{"formula": "wurtzite GaN", "sg": "P63mc", "case": "Cd on Ga's site next to S on N's site, charge +1, spin 1/2, about C1 symmetry, nucleus: Ga with 4 N at 1.93 to 1.95 Å, 1.95 Å from the atom with the most spin, the higher in isotropic coupling's size of 2 such", "xc": "hybrid DFT (HSE06)", "remark": "the isotropic part lacks core polarization", "isotropic ⁶⁹Ga hyperfine coupling a [MHz]": -95.1, "axial ⁶⁹Ga hyperfine coupling b (A∥ = a + 2b) [MHz]": 2.02}